compound, space group, theory, average volume per atom [A^3/atom]
Sr2Fe3O5, "Cmmm, #65", r2SCAN, 14
BeAg2SnTe4, "I-4, #82", MACE-MPA-0 (machine-learned potential), 31
Zr5ScC3, "Cm, #8", PET-OMat-S (machine-learned potential), 17
TaMoN2, "Cmc21, #36", PET-OMAD-S (machine-learned potential), 10